## LiVO(PO4) [P-1]
r²SCAN+U results
net magnetization: 0.0 μ_B/atom